| Compound | Space group | System | Theory | Remark | Result |
|---|---|---|---|---|---|
| TiIr2Ga | I4/mmm | (100) surface, 8.1 Å film | r²SCAN | - | average nearest-neighbor distance ⟨d$_{NN}$⟩ 2.589 Å; z$_{max}$ − z$_{min}$ of the slab's atomic positions 6.830 Å; separation of the closest pair of atoms 2.509 Å |
| PdCu5 | Cmmm | (100) surface, 3.7 Å film | r²SCAN | - | average nearest-neighbor distance ⟨d$_{NN}$⟩ 2.466 Å; z$_{max}$ − z$_{min}$ of the slab's atomic positions 2.121 Å; separation of the closest pair of atoms 2.435 Å |
| orthorhombic Gd$_{2}$B$_{3}$C$_{2}$ | Cmmm, orthorhombic | (010) slab, 20.5 Å film | GGA-PBEsol | - | average nearest-neighbor distance ⟨d$_{NN}$⟩ 1.766 Å; z$_{max}$ − z$_{min}$ of the slab's atomic positions 19.35 Å; separation of the closest pair of atoms 1.419 Å |
| tetragonal Nb-Co-Al compound NbCo$_{4}$Al$_{5}$ | P4/mmm, tetragonal | (110) slab, 6.0 Å film | r²SCAN | - | average nearest-neighbor distance ⟨d$_{NN}$⟩ 2.450 Å; z$_{max}$ − z$_{min}$ of the slab's atomic positions 4.154 Å; separation of the closest pair of atoms 2.377 Å |
| Zn5Se3Te2 | R3m | (11-20) surface, 8.2 Å film | HSE | - | average nearest-neighbor distance ⟨d$_{NN}$⟩ 2.474 Å; z$_{max}$ − z$_{min}$ of the slab's atomic positions 7.088 Å; separation of the closest pair of atoms 2.400 Å |
| TiFe2Rh | F-43m | (110) surface, 4.2 Å film | GGA-PBEsol | doubtful | average nearest-neighbor distance ⟨d$_{NN}$⟩ 2.390 Å; z$_{max}$ − z$_{min}$ of the slab's atomic positions 2.201 Å; separation of the closest pair of atoms 2.335 Å |
| rhombohedral Zn$_{5}$SSe$_{3}$Te | R3m, rhombohedral | (11$\bar{2}$0) slab, 4.0 Å film | HSE | - | average nearest-neighbor distance ⟨d$_{NN}$⟩ 2.367 Å; z$_{max}$ − z$_{min}$ of the slab's atomic positions 2.908 Å; separation of the closest pair of atoms 2.258 Å |
| monoclinic Cs$_{2}$TaBr$_{2}$I$_{4}$ | C2/m, monoclinic | (110) slab, 12.9 Å film | GGA-PBEsol | - | average nearest-neighbor distance ⟨d$_{NN}$⟩ 2.913 Å; z$_{max}$ − z$_{min}$ of the slab's atomic positions 9.757 Å; separation of the closest pair of atoms 2.537 Å |
| rhombohedral La$_{2}$ZnVO$_{6}$ (lanthanum zinc vanadium oxide) | R$\bar{3}$, rhombohedral | (11$\bar{2}$0) slab, 8.4 Å film | HSE | - | average nearest-neighbor distance ⟨d$_{NN}$⟩ 1.973 Å; z$_{max}$ − z$_{min}$ of the slab's atomic positions 7.714 Å; separation of the closest pair of atoms 1.723 Å |
| Ru5Rh | C2/m | (100) surface, 4.7 Å film | r²SCAN | - | average nearest-neighbor distance ⟨d$_{NN}$⟩ 2.508 Å; z$_{max}$ − z$_{min}$ of the slab's atomic positions 3.982 Å; separation of the closest pair of atoms 2.460 Å |
| Np2Rh2In | P4/mbm | (100) surface, 3.7 Å film | GGA-PBEsol | - | average nearest-neighbor distance ⟨d$_{NN}$⟩ 2.606 Å; z$_{max}$ − z$_{min}$ of the slab's atomic positions 2.627 Å; separation of the closest pair of atoms 2.587 Å |
| tetragonal Ca$_{2}$CuFeO$_{3}$S | P4/nmm, tetragonal | (100) slab, 7.5 Å film | GGA-PBEsol | - | average nearest-neighbor distance ⟨d$_{NN}$⟩ 2.074 Å; z$_{max}$ − z$_{min}$ of the slab's atomic positions 6.351 Å; separation of the closest pair of atoms 1.840 Å |
| γ-tellurium dioxide | - | (100) slab, 6.4 Å film | HSE | - | average nearest-neighbor distance ⟨d$_{NN}$⟩ 1.861 Å; z$_{max}$ − z$_{min}$ of the slab's atomic positions 7.096 Å; separation of the closest pair of atoms 1.784 Å |
| Ga3N2P | Imm2 | (100) surface, 8.5 Å film | HSE | - | average nearest-neighbor distance ⟨d$_{NN}$⟩ 1.983 Å; z$_{max}$ − z$_{min}$ of the slab's atomic positions 7.806 Å; separation of the closest pair of atoms 1.856 Å |
| Sr-Cu compound Sr$_{2}$Cu | - | (110) film, about 8 Å thick, with Pd for the outermost Cu | GGA-PBEsol | - | average nearest-neighbor distance ⟨d$_{NN}$⟩ 3.128 Å; height difference Δz between the highest and lowest atoms 5.515 Å; nearest-neighbour distance from a substitution site to the rest of the slab 2.987 Å |
| hexagonal Ba-Y-Ru compound BaY$_{3}$Ru | P6$_{3}$/mmc, hexagonal | (10$\bar{1}$0) slab, 13.4 Å film | r²SCAN | - | average nearest-neighbor distance ⟨d$_{NN}$⟩ 2.939 Å; z$_{max}$ − z$_{min}$ of the slab's atomic positions 12.26 Å; separation of the closest pair of atoms 2.646 Å |